Calculated properties

TiCuAl5 (space group R3m) by optB88-vdW => density of states within about 0.4 eV of the Fermi level 0.576 states/eV per atom
1T-niobium disulphide, Br_{S}, 1/18 substitution by rVV10 => density of states within about 0.4 eV of the Fermi level 0.455 states/eV per atom
LuAuSi (space group P-6m2) by r2SCAN+SOC (remark: doubtful) => density of states within about 0.4 eV of the Fermi level 0.251 states/eV per atom
ordered W₀.₈₇₅Mo₀.₁₂₅ (space group R3̄m), neutral V_{Mo}, calculated in a cell of 32 atoms by PBEsol (remark: doubtful) => density of states within about 0.4 eV of the Fermi level 0.468 states/eV per atom
GeSi₃C₃Sn (space group Pm), Sb_{Sn}, 1/4 substitution by vdW-DF-C09 => density of states within about 0.4 eV of the Fermi level 0.103 states/eV per atom
TiNb2Sn (space group P42/mmc) by r2SCAN+SOC => density of states within about 0.4 eV of the Fermi level 1.164 states/eV per atom
RuZn3 (space group I4/mmm) by PBEsol => density of states within about 0.4 eV of the Fermi level 0.441 states/eV per atom
Mg3Y3RhAgZn (space group P-6) by LDA => density of states within about 0.4 eV of the Fermi level 0.740 states/eV per atom
LaNiO3 (space group R-3c), Hf substituting for Ni, 25% Hf by OFR2 => density of states within about 0.4 eV of the Fermi level 0.117 states/eV per atom, spin polarisation near the Fermi level 55.27 %, net spin moment of the cell 4 μB, largest spin moment on one atom 1.305 μB
CsCl-type RuSi (space group Pm-3m), Mn substituting for Si, 1 in 16 by r²SCAN => density of states within about 0.4 eV of the Fermi level 0.177 states/eV per atom, spin polarisation near the Fermi level 20.12 %, net spin moment of the cell 4.363 μB, largest spin moment on one atom 3.842 μB
AuRhNb₆ (space group Pm3̄) by vdW-DF2 => density of states within about 0.4 eV of the Fermi level 1.057 states/eV per atom
B2 ruthenium aluminide (space group Pm3̄m), Sb_{Al}, 25% Sb doping by LDA => density of states within about 0.4 eV of the Fermi level 0.477 states/eV per atom
PtPd₅Ge₃ (space group Amm2) by r²SCAN => density of states within about 0.4 eV of the Fermi level 0.229 states/eV per atom, shear modulus (Hill average) 48.10 GPa, Young's modulus (Hill average) 132.1 GPa, energy of mixing from Pt2Ge and Pd2Ge in the P-62m structure -22.07 meV/atom, Poisson's ratio (Hill average) 0.373, longitudinal speed of sound in a polycrystal 4.545 km/s
MgCa₄Ba (space group P4/mmm), Sn_{Mg}, 1/4 substitution by r²SCAN => density of states within about 0.4 eV of the Fermi level 1.040 states/eV per atom
ZrPt₃TeSe₇ (space group P3m1), neutral V_{Pt} (site 3 of 3), calculated in a cell of 36 atoms by rVV10 => density of states within about 0.4 eV of the Fermi level 0.340 states/eV per atom
NiAs-type nickel(II) telluride by PBEsol => density of states within about 0.4 eV of the Fermi level 0.624 states/eV per atom, shear modulus (Hill average) 37.28 GPa, Young's modulus (Hill average) 101.3 GPa, elastic constant C11 179.6 GPa, elastic constant C12 102.4 GPa, elastic constant C13 82.80 GPa
ordered Sr₀.₅Ca₀.₅Si₂ (space group I4̄m2), Na_{Ca}, 1/5 substitution by OFR2 => density of states within about 0.4 eV of the Fermi level 0.312 states/eV per atom
SnSc₆Se₅ (space group C2/m), neutral V_{Se} (site 1 of 3), calculated in a cell of 36 atoms by BEEF-vdW => density of states within about 0.4 eV of the Fermi level 0.583 states/eV per atom
Al₂Cu₂Pt (space group P3m1) by r2SCAN-L => density of states within about 0.4 eV of the Fermi level 0.336 states/eV per atom
Al₃CuLa₃Si₂ (space group P31m) by HSE06 => density of states within about 0.4 eV of the Fermi level 0.369 states/eV per atom
ordered CoNiSi₁.₅Ge₂.₅ (space group Cm), neutral V_{Ge} (next to 2 Co, 2 Ge, 2 Ni and 5 Si), calculated in a cell of 36 atoms by HISS => density of states within about 0.4 eV of the Fermi level 0.212 states/eV per atom
La2Pd4InGe3 (space group P-4m2) by HSE06 => density of states within about 0.4 eV of the Fermi level 0.458 states/eV per atom
NbTaCN (space group P6₃mc), neutral Nb_{Ta}, calculated in a cell of 32 atoms by r²SCAN => density of states within about 0.4 eV of the Fermi level 0.301 states/eV per atom
ordered SrAs₁.₅P₁.₅ (space group Cm) by OFR2 => density of states within about 0.4 eV of the Fermi level 0.069 states/eV per atom
CoTiGe (space group P31m) by LDA => density of states within about 0.4 eV of the Fermi level 0.800 states/eV per atom, spin polarisation near the Fermi level 1.78 %, largest spin moment on one atom 0.118 μB
potassium hexafluoroplatinate(V) (space group R3̄m), Sr_{K}, 12.5% Sr doping by r2SCAN+SOC => density of states within about 0.4 eV of the Fermi level 0.414 states/eV per atom
Ag₂MgBa₃ (space group P4/mmm) by r2SCAN+SOC => density of states within about 0.4 eV of the Fermi level 0.867 states/eV per atom
Pd₁₂Zr₃Mg (space group P4/mmm), neutral V_{Zr} (site 2 of 2), calculated in a cell of 32 atoms by r2SCAN+SOC => density of states within about 0.4 eV of the Fermi level 0.595 states/eV per atom
ordered Hf₀.₅Zr₀.₅NbSn (space group I4mm), Ga_{Sn} (next to 4 Hf, 4 Nb and 1 Zr), 1/10 substitution by r²SCAN => density of states within about 0.4 eV of the Fermi level 0.589 states/eV per atom
C15 Co₂Ti (space group Fd3̄m), Cu_{Co}, 1/16 substitution by HSE06 => density of states within about 0.4 eV of the Fermi level 0.884 states/eV per atom
Mo2VSe6 (space group Cm), neutral V interstitial, 27-atom cell by r2SCAN+rVV10 => density of states within about 0.4 eV of the Fermi level 0.142 states/eV per atom, spin polarisation near the Fermi level 39.76 %, net spin moment of the cell 2.045 μB, largest spin moment on one atom 2.189 μB
ordered Sn₀.₅Si₂.₅Ge₂C (space group P3m1) by HSE06 => density of states within about 0.4 eV of the Fermi level 0.040 states/eV per atom